Simulation summary

LDA run on W4SeTe7 (Pm), +3% biaxial strain in the (001) plane finished: near-Fermi-level density of states (DOS, window half-width ≈ 0.4 eV) = 0.322 states/eV per atom, strain-induced change in total energy = 24.16 meV/atom, average in-plane normal stress (+ tensile, − compressive) = 5.255 GPa
PBE run on Zr2Fe3Ge (P63/mmc, #194), [0001] axis strained by +3%, remaining dimensions unchanged finished: near-Fermi-level density of states (DOS, window half-width ≈ 0.4 eV) = 0.636 states/eV per atom, spin polarisation near the Fermi level = -4.60 %, largest local spin magnetic moment μ_spin = 1.859 μ_B, strain-induced change in total energy = 10.66 meV/atom, σ_uniaxial (tensile > 0) = 7.392 GPa
r²SCAN+rVV10 run on Pb6C5Ge (P3m1, #156) finished: near-Fermi-level density of states (DOS, window half-width ≈ 0.4 eV) = 0.200 states/eV per atom
revPBE run on Ti3Mo3C4Si2 (P-3m1, #164) finished: near-Fermi-level density of states (DOS, window half-width ≈ 0.4 eV) = 0.525 states/eV per atom
PBEsol run on ScAl6C2Te2 (Pm, #6) finished: near-Fermi-level density of states (DOS, window half-width ≈ 0.4 eV) = 0.304 states/eV per atom
PBEsol run on V2TaNbO8 (C2/m) finished: near-Fermi-level density of states (DOS, window half-width ≈ 0.4 eV) = 0.527 states/eV per atom, spin polarisation near the Fermi level = 77.94 %, largest local spin magnetic moment μ_spin = 1.462 μ_B
r²SCAN+SOC run on ordered ZrSe0.5Te1.5 (P3m1, #156), +2.4% strain applied along the [1-100] axis finished: near-Fermi-level density of states (DOS, window half-width ≈ 0.4 eV) = 0.282 states/eV per atom
revTPSS run on TiTaWCo9 (P3m1, #156), +2.4% strain applied along the [0001] axis finished: near-Fermi-level density of states (DOS, window half-width ≈ 0.4 eV) = 0.954 states/eV per atom